Formula	System	Method	Remark	d_avg of the bonds involved in the stretching mode [Å]	Bond-parallel Cartesian force constant k_∥ between the two bonded atoms [eV/Å²]	Relative contribution of the named vibration to the band [%]
amorphous SiO2 with a surface OH density of 4.1 nm⁻²	band of the symmetric Si-O stretch of O bonded to C and Si (mixed with the symmetric Si-O stretch of O bonded to two Si; one mode per cell) at the reacting site after the step O-H* + SiPh(OMe)3 → O-SiPh(OMe)2* + MeOH, 1.5 nm² cell	r²SCAN+rVV10	one small patch, and a learned potential made the glass; the product may have lower forms	1.645	23.2	46
H-terminated Si(100)-(2×1) (one H per dimer atom)	band of the C-C stretch of CH3 bonded to C (mixed with the symmetric N-C stretch of CH2 bonded to C and N; the 2nd highest in wavenumber of 3 such; one mode per cell) at the reacting site after the step Si-H* + Hf(NEt2)4 → Si-Hf(NEt2)3* + HNEt2, 1.2 nm² cell	r²SCAN+rVV10	the product may have lower forms	1.524	17.5	46